Formula; Symmetry; System; Functional; Remark; Result
Ca23ZnSn4O32; Cmmm; -; r2SCANh; -; "ρ_calc 3.86 g/cm³; energy relative to competing phases 27 meV atom⁻¹"
orthorhombic WIr₂; Cmcm, no. 63; (001) facet, slab: large; r²SCAN; -; "E_ads(H) from r2SCAN -0.72 eV; ΔE_ads(OH) at the r²SCAN level -0.893 eV; E_ads(H) − E_ads(OH) (r²SCAN) 0.18 eV"
tetragonal strontium bismuth tantalate (SrBi₂Ta₂O₉); I4/mmm, no. 139; neutral O-site vacancy (VO); r²SCAN; -; total magnetic moment difference (cell with one vacancy minus perfect cell) 0.00 μB
tetragonal Ti₄Ga₂AlGe₅; I4̄m2, no. 119; -; GGA-PBEsol; -; "shear modulus μ 84 GPa; Young modulus 205 GPa"
monoclinic ZnZrNb₂O₈; C2/c, no. 15; (010) facet; r2SCAN+rVV10; -; "semilocal ionization energy 7.68 eV; semi-local DFT electron affinity (EA) 4.01 eV"
triclinic In₄Sn₃O₁₂; P1̄, no. 2; Si in an interstitial position (Siᵢ); a hydrogen-like model (on r2SCAN's band mass); a hydrogen-like estimate; "donor ionisation energy (E_C − E_D) 0.01 eV; ionization energy of the deepest defect level, measured from the nearer band edge 0.16 eV"
monoclinic Ca₃RhGa₃; C2/m, no. 12; -; r²SCAN; -; "ρ_calc 4.39 g/cm³; energy relative to competing phases 24 meV atom⁻¹; atomization energy per atom 3.50 eV atom⁻¹; DOS(E_F) 0.60 per eV per atom"
tetragonal Pd₆Cu₇; I4/mmm, no. 139; (110) facet; the study of adsorption in HSE06 (starting from r2SCAN's structures); -; "adsorption energy E_ads of H at the HSE06 level -0.49 eV; ΔE_ads(CO) at the HSE06 level -1.518 eV; HSE06 adsorption energy difference E_ads(H) − E_ads(CO) 1.03 eV"